Calculated properties

Calculations on a Co atom (in C11H10Co2O5; bonded to 4 C and Co, and to Mo of the surface) of the adsorbed product of the step CCTBA → CO* + C11H10Co2O5* (CCTBA dissociates at its Co-C bond) on bare Mo(110) slab (at a coverage of 0.89/nm²) with r²SCAN ΔSCF on r²SCAN+rVV10 geometries (remark: not checked against measurements; the product may have lower forms; less sure for a transition metal in a compound) yield a core-level Co 2p3/2 binding-energy shift (relative to Co bonded to 5 C and Co in gaseous CCTBA, after adding the adsorbate-free surface's work function) of -3.00 eV, an initial-state part of the Co 2p3/2 shift (relative to Co bonded to 5 C and Co in gaseous CCTBA, after adding the adsorbate-free surface's work function) of -0.66 eV and a final-state (screening) part of the Co 2p3/2 shift (relative to Co bonded to 5 C and Co in gaseous CCTBA, after adding the adsorbate-free surface's work function) of -2.34 eV.
Calculations on a surface Co atom (bonded to 9 Co, and to O of the adsorbate; 0.2 Å above the adsorbate-free surface's top heavy atom; one of 2 alike) beside intact adsorbed O3 on bare Co(0001) slab (at a coverage of 1.19/nm²) with r²SCAN ΔSCF on r²SCAN+rVV10 geometries (remark: at best metastable, as a reacted form is lower; about the mean of a spin-split line) yield a core-level Co 2p3/2 binding-energy shift (relative to the substrate's own line) of 0.16 eV, an initial-state part of the Co 2p3/2 shift (relative to the substrate's own line) of 0.10 eV and a final-state (screening) part of the Co 2p3/2 shift (relative to the substrate's own line) of 0.06 eV.
With PBEsol ΔSCF on r²SCAN+rVV10 geometries, we obtain for a Co atom (in C6H5CoO; bonded to 6 C, and to 4 Cu of the surface) of the adsorbed product of the step CoCp(CO)2 → Co(C5H5)(CO)* + CO* on bare Cu(100) slab (at a coverage of 0.99/nm²) (remark: not checked against measurements; the product may have lower forms; less sure for a transition metal in a compound) a core-level Co 2p3/2 binding-energy shift (relative to Co bonded to 7 C in gaseous CoCp(CO)2, after adding the adsorbate-free surface's work function) of -3.00 eV.